DFT-r2SCAN gives Mn4As3 (C2/m) (remark: the magnetic order is undecided) a net magnetic moment μ of 0.60 Bohr magnetons per atom. DFT-r2SCAN gives MgHfO₃ (No. 148) a net magnetic moment μ of 0.00 Bohr magnetons per atom. DFT-r2SCAN gives Ti4TaN4 (I4/m) a net magnetic moment μ of 0.00 Bohr magnetons per atom. r2SCANh gives RuSe2 (Pa-3) a net magnetic moment μ of 0.00 Bohr magnetons per atom. DFT-r2SCAN predicts that BiIrO4 (P21/c) (remark: the magnetic order is undecided) has a net magnetic moment μ of 0.00 Bohr magnetons per atom. DFT-r2SCAN predicts that RuPSe (P21/c) has a net magnetic moment μ of 0.00 Bohr magnetons per atom. DFT-r2SCAN predicts that Ti3VGa2N2 (P3m1) has a net magnetic moment μ of 0.00 Bohr magnetons per atom. DFT-r2SCAN gives Rb₃GaF₆ (No. 225) a net magnetic moment μ of 0.00 Bohr magnetons per atom. DFT-r2SCAN predicts that Ag2SiS3 (P21/c) has a net magnetic moment μ of 0.00 Bohr magnetons per atom. DFT-r2SCAN predicts that Mg4ZnO5 (I4/m) has a net magnetic moment μ of 0.00 Bohr magnetons per atom. PBE0 gives Mn₅O₈ (No. 12) a net magnetic moment μ of 0.00 Bohr magnetons per atom. DFT-r2SCAN gives CaZnSn (P63mc) a net magnetic moment μ of 0.00 Bohr magnetons per atom. DFT-HSE06 gives ordered MgGe₀.₅Si₀.₅N₂ (No. 7) a net magnetic moment μ of 0.00 Bohr magnetons per atom. DFT-r2SCAN gives MnFe₇ (No. 225) a net magnetic moment μ of 2.93 Bohr magnetons per atom. DFT-PBEsol gives TaVC (No. 156) a net magnetic moment μ of 0.00 Bohr magnetons per atom. r2SCAN+rVV10 predicts that RbZnScTe₃ (No. 63) has a net magnetic moment μ of 0.00 Bohr magnetons per atom. r2SCAN+U gives K₂Cu(CO₃)₂ (No. 43) a net magnetic moment μ of 0.09 Bohr magnetons per atom. DFT-r2SCAN gives wurtzite-derived ZnSiN₂ a net magnetic moment μ of 0.00 Bohr magnetons per atom. r2SCAN+rVV10 gives RbSm2Ag3Se5 (Cmcm) (remark: 4f moments left out) a net magnetic moment μ of 0.00 Bohr magnetons per atom. DFT-r2SCAN gives pyrite-type PdN₂ (No. 205) a net magnetic moment μ of 0.00 Bohr magnetons per atom. r2SCAN+rVV10 predicts that ScP5 (P21/m) has a net magnetic moment μ of 0.00 Bohr magnetons per atom. DFT-r2SCAN gives TiTaAl6 (P4/mmm) a net magnetic moment μ of 0.00 Bohr magnetons per atom. DFT-r2SCAN gives LiCrS2 (P-3m1) a net magnetic moment μ of 0.00 Bohr magnetons per atom. DFT-r2SCAN predicts that LaRhPdGe₂ (No. 129) has a net magnetic moment μ of 0.00 Bohr magnetons per atom.